r²SCAN gives a neutral boron interstitial defect (B_{i}) in Pd7Rh [Fm-3m] (32-atom simulation cell) a max. displacement of host atoms of 0.131 Å. r²SCAN predicts that a neutral In interstitial in Ba3InSe4Cl [I4/mcm] (36-atom cell) has a max. displacement of host atoms of 3.363 Å. r²SCAN gives a neutral hydrogen interstitial defect (H_{i}) in CaHf2O6Sr [Imm2] (30-atom simulation cell) a max. displacement of host atoms of 0.341 Å. r²SCAN gives a neutral H interstitial in RhCo3Al4 [P4/mmm] (32-atom cell) (remark: doubtful) a max. displacement of host atoms of 0.090 Å. r²SCAN predicts that a neutral native barium interstitial (Ba_{i}) in Ag3Al4Ba2Zn [P-4m2] (30-atom simulation cell) has a max. displacement of host atoms of 2.017 Å. r²SCAN predicts that a neutral native zinc interstitial (Zn_{i}) in CaHPZn [R-3m] (32-atom simulation cell) has a max. displacement of host atoms of 0.115 Å. r²SCAN gives a neutral gallium-site vacancy (V_{Ga}) (site 3 of 3) in Co3Ga2Mn [P-3m1] (36-atom simulation cell) (remark: doubtful) a max. displacement of host atoms of 0.213 Å. r²SCAN gives a neutral Ti vacancy in ScTi2PtN [I4/mcm] (30-atom cell) a max. displacement of host atoms of 0.245 Å. r²SCAN predicts that a neutral native tantalum interstitial (Ta_{i}) in Ba3O9Sn2Ta [P4/mmm] (30-atom simulation cell) has a max. displacement of host atoms of 1.624 Å. r²SCAN+rVV10 predicts that a neutral native molybdenum interstitial (Mo_{i}) in Mo3S7TaTe [P3m1] (36-atom simulation cell) has a max. displacement of host atoms of 0.130 Å. r²SCAN predicts that a neutral native gallium interstitial (Ga_{i}) in Ga2Sc5Si [Fmmm] (32-atom simulation cell) has a max. displacement of host atoms of 1.084 Å. r²SCAN predicts that a neutral Sr-on-Ag antisite in Ba2SrAg2 [P4/mbm] (30-atom cell) has a max. displacement of host atoms of 0.276 Å.